First-principles data

Crystal  System  Functional  Remark  Result
Ruddlesden-Popper Ba2ZrO4  (001) film at -2% biaxial strain, space group Cmce, the ideal Ruddlesden-Popper cell's axes a ≤ b, single domain at 0 K and fixed strain  LDA  not checked against measurements  permittivity between fields of ±1 MV/cm (normal to the film) 22.5; polarization induced by 1 MV/cm (normal to the film) 1.90 μC/cm²; energy density stored at 1 MV/cm (normal to the film) 0.95 J/cm³
Rh(C2H5)(PF3)2* dissociation into Rh(PF3)2* and C2H5* on Rh(111)  -  rev-vdW-DF2  this method puts whole depositions too far uphill  reaction energy (each species adsorbed separately) 0.08 eV
aqueous Si–O bond hydrolysis in the SiGe oxide cluster model Si(OH)3-OGe(OH)3  pure water, 3 explicit water molecules added, via the associative pathway  ωB97M-V/C-PCM//B3LYP-D4  this method missed its lab check  Gibbs energy of the reactant complex relative to the separated reactants (25 °C) 5.9 kJ/mol; Gibbs energy of the first intermediate relative to the separated reactants (adduct, 25 °C) 53.4 kJ/mol; Gibbs energy of the second transition state relative to the separated reactants (2 H transfers, 25 °C) 85.9 kJ/mol; Gibbs energy of the second intermediate relative to the separated reactants (adduct, 25 °C) 76.2 kJ/mol; Gibbs energy of the third intermediate relative to the separated reactants (adduct, 25 °C) 60.6 kJ/mol; Gibbs energy of the product complex relative to the separated reactants (25 °C) 17.8 kJ/mol
Pt_5 cluster on the clean m-HfO2(-111) surface  putative global minimum, unreacted with the surface  rev-vdW-DF2  the same calculation in r2SCAN+rVV10 missed its lab check; rests on an intact structure that is metastable against reacting with the surface  binding energy per atom against isolated adatoms (positive if bound) 1.29 eV; energy to detach one atom as an isolated adatom 1.52 eV